compound & space group & system & method & remark & result \\
\hline
tetragonal manganese germanide Mn$_{2}$Ge & I4/mmm & - & MACE-MPA-0 (machine-learned potential) & - & V/N 13.6 Å³/atom \\
SC16 GaAs & Pa-3 & Br substituting for As, 1 in 16 & HSE & doubtful: it includes the strain energy of another functional's geometry & substitution energy E$_{sub}$ 0.78 eV \\